compound & symmetry & system & theory & remark & energy of the pair relative to the two isolated defects [eV] \\
\hline
Hg1 Nb2 S8 Tl5 & C2 & close pair & r2SCANh & doubtful: it includes the strain energy of another functional's geometry & -0.811 \\
Pd8 Pt1 Te6 & Pm & middle pair & HSE06 & doubtful: it includes the strain energy of another functional's geometry & -0.005 \\
Ge5 Hf10 Mo1 & Pm & middle pair & OFR2 & doubtful: it includes the strain energy of another functional's geometry & 0.163 \\
Cl1 Re3 S11 Ta3 & P1 & middle pair & optB88-vdW & doubtful: it includes the strain energy of another functional's geometry & 0.607 \\
Ga7 Ni1 Sb8 & Fmm2 & close pair & LDA & doubtful: it includes the strain energy of another functional's geometry & -0.266 \\
Al6 Ga10 P1 S2 Se13 & P3m1 & middle pair & PET-OMat-S+D3(BJ) (machine-learned potential) & - & 0.106 \\
Ga1 In6 P6 Sn1 & R3 & far pair & HSE06 & doubtful: it includes the strain energy of another functional's geometry & -0.465 \\
WSi5C5N & P1 & close pair & r2SCAN & doubtful: the cell, or its vacuum, may be too small for this result & 0.004 \\
B3 C2 Hf15 N10 & C2/m & close pair & PET-OMat-S (machine-learned potential) & - & 0.075 \\
Fe7 Ni1 Rh2 Ta2 & P2$_{1}$ & middle pair & r2SCAN & doubtful & -0.017 \\